First-principles data

an adatom of Sb on free-standing monolayer 2H-MoS2 / HSE06 hybrid DFT (remark: not checked against measurements) / binding energy of the free neutral atom to the sheet (positive if bound) 0.04 eV
isolated cobalt adatom on an unsupported 2H-WS2 monolayer / HSE06 hybrid DFT (remark: not checked against measurements) / binding energy of the free neutral atom to the sheet (positive if bound) 0.77 eV
interstitial Se atom located within the sheet of suspended monolayer InSe / rev-vdW-DF2 (remark: its spin or shape changed in this method; not checked against measurements) / binding energy of the free neutral atom to the sheet (positive if bound) 2.63 eV